Simulation summary

GeC$_3$O$_8$ [C2] was studied in SCAN, where its hole mass (harmonic mean over directions) equals 2.081 m_e.